{"compound": "β-Si₃N₄(0001) with 6.0 Si-H/nm² and 6.0 NH/nm²", "system": "reaction RuO4 → RuO4(H)* (in which the surface's Si-H bond parts, with what it took from the surface in brackets), 1.50 nm² cell", "method": "r2SCAN+rVV10", "final-state (FS) bond length of the new O–Si bond [angstrom]": 1.66, "final-state (FS) bond length of the new O–H bond [angstrom]": 0.98}